Simulation summary

According to r2SCAN+rVV10, the point defect v(Ta) (q = 0) (site 1 of 2) in ordered Ta0.6Nb0.4C (Immm, No. 71) (50-atom cell) has a N(E) within ~0.4 eV of E_F of 0.288 states/eV per atom.
According to MACE-MPA-0+D3(BJ) (machine-learned potential), Hg substituting for Cu in Cu2B2S3Se (C2) (1 in 8) has a substitution energy of 1.33 eV.
At the PET-MAD-S 1.6 (machine-learned potential) level, Nb5Bi (Cmmm, No. 65) shows a K_0 of 142 GPa.
According to GGA-PBEsol, ScAl5N6 (P31m, No. 157) has an electron effective mass of 0.98 m₀.
According to r²SCAN, Sb substituting for S in CrAg3S4 (I-42m) (1 in 16) (remark: doubtful: it includes the strain energy of another functional's geometry) has a substitution energy of 1.44 eV.
According to PET-MAD-S 1.6 (machine-learned potential), ordered Mg0.5Cd0.25Hg0.25Se0.25Te0.75 (Pm, No. 6) has a formation enthalpy of -0.79 eV per atom.
At the GGA-PBEsol level, the Ir2RhCo3(11-20) surface (P3m1, No. 156) (3.9 Å film) shows a work function φ of 4.73 eV.
At the HSE level, a (10-10) film of NaSrBi (about 7 Å thick (on the ordered crystal's own axes), with Ba for the outermost Sr) shows an electron affinity χ of 2.24 eV.
According to MS1, a sheet of As2Se3 (P-3m1, No. 164) (3 layers) (remark: doubtful: the k-points may have missed a band edge, or a crossing of bands) has an ionisation energy of 5.27 eV.
At the HISS level, the BaSrCdPBi(100) surface (Cmc2_1, No. 36) (9.2 Å film) shows a theoretical bandgap of 0.96 eV.
According to LDA, the (001) surface of In2S2Se (C2/c) (8.9 Å film) has an electron affinity χ of 4.96 eV.
According to optPBE-vdW, GaPbIO6 (P312) has a hole effective mass (harmonic mean over directions) of 0.675 m₀.
At the N12 level, BaSrTi2O6 (R3m) shows an electron effective mass of 1.02 m₀.
At the r2SCAN+rVV10 level, the Cr3Rh4(100) surface (I4/mmm, No. 139) (6.6 Å film) (remark: doubtful) shows a magnetic moment of 0.58 μ_B/atom.
At the r²SCAN level, CsVAs2S7 (C2, No. 5) shows an atomic volume of 27.7 Å3/atom.
At the GGA-PBEsol level, the Co2AlSi(110) surface (P4/mmm, No. 123) (15.2 Å film) shows a N(E) within ~0.2 eV of E_F of 0.567 states/eV per atom.
At the MACE-MPA-0 (machine-learned potential) level, the point defect Al(Zn) in Sr2ZnNSb (P2_1/m, No. 11) (1 in 8) shows a substitution energy of -0.30 eV.
At the r2SCAN+rVV10 level, Cd2GeAs4 (Pnma) shows a formation enthalpy of -0.13 eV per atom.
At the AM05 level, the CaY2Cu6(10-10) surface (P6/mmm, No. 191) (18.8 Å film) (remark: doubtful: it includes the strain energy of another functional's geometry) shows a specific surface energy of 1.65 J/m^2.
At the r²SCAN level, a neutral Ta vacancy in K3ZrTa2O9 (P-3m1) (30-atom cell) shows a mean outward relaxation of the nearest neighbours around the defect of 0.239 Å and a maximum atomic displacement in the host lattice of 0.810 Å.
According to HSE, the MoPtNi2(100) surface (I4/mmm, No. 139) (9.3 Å film) has a theoretical bandgap of 0.00 eV.
According to mBEEF, Y4Ni2Ru2Ga (Cm, No. 8) (remark: doubtful: it includes the strain energy of another functional's geometry) has a mixing energy relative to Y4Ni4Ga and Y4Ru4Ga in the C2/m structure of -15.87 meV per atom.
According to DD-PBE0, the point defect P(O) (site 1 of 3) in monoclinic CaGe2O5 (1 in 20) has a theoretical largest E_g near the Fermi energy of 3.253 eV, a theoretical electronic gap between occupied and empty levels of 3.253 eV, a net spin magnetization integrated over the cell of 1 μB and a maximum local spin moment of 0.469 μB.
At the r²SCAN level, the point defect Li(i) (q = 0) in K2PdO2 (Cmc2_1, No. 36) (30-atom cell, from the pure elements) shows an energy of formation of 1.10 eV.